Simulation summary

When tetragonal Mn2Tl3Br2Cl5 (space group I4/mmm) is calculated with r2SCAN+U+rVV10, the electron density of states mass is 1.7 m_e, the effective density of conduction states at 300 K is 5.7e+19 per cm³, the distance to the next conduction band of its spin is 0.00 eV, the hole mass is 7.5 m_e, the hole density of states mass is 14 m_e and the effective density of valence states at 300 K is 1.3e+21 per cm³.
We ran r²SCAN on hexagonal Pt3Pd2Sr (space group P6/mmm) and found that its states at the Fermi level per eV per atom of its element (Sr 4d) is 0.11, its states at the Fermi level per eV per atom of its element (Pd 4d) is 0.53 and its states at the Fermi level per eV per atom of its element (Pt 5d) is 0.66.
We ran r2SCAN+rVV10 on monoclinic C18H12N2NiS2 (space group P21/c) and found that its quadrupole coupling size (Ni) is 22.9 MHz, its highest NQR line (Ni) is 11.5 MHz, its field gradient Vzz (S) is 17.8 ×10²¹ V/m², its field gradient's asymmetry (S) is 0.49, its quadrupole coupling size (S) is 29.8 MHz and its highest NQR line (S) is 15.5 MHz.
When orthorhombic MnCuSb2Se5 (space group Cmc21) is calculated with r2SCAN+rVV10, the field gradient Vzz (Cu) is -1.30 ×10²¹ V/m², the field gradient's asymmetry (Cu) is 0.97, the quadrupole coupling size (Cu) is 6.92 MHz, the highest NQR line (Cu) is 3.97 MHz, the field gradient Vzz (Mn) is -1.05 ×10²¹ V/m² and the field gradient's asymmetry (Mn) is 0.63.